Calculated properties

evGW0@PBEsol run on B₂Br₃I₃ (P6̄), at p = 1 GPa finished: calculated E_g^dir = 4.812 eV
vdW-DF-cx run on AgBi₂In₈ (C2/m), -3.6% biaxial (100) strain at constant perpendicular cell length finished: D(E) averaged from about 0.4 eV below to about 0.4 eV above E_F = 0.428 states/eV per atom
r2SCAN+rVV10 run on CCrHfN (Fdd2) finished: D(E) averaged from about 0.4 eV below to about 0.4 eV above E_F = 0.187 states/eV per atom, degree of spin polarisation around E_F = 40.44 %, maximum site-projected spin moment = 2.482 μB
DFT (LDA) run on Ca₂CrP₃ (P1̄), ε_biax = -1% in the (001) plane finished: calculated band-gap energy = 0.00 eV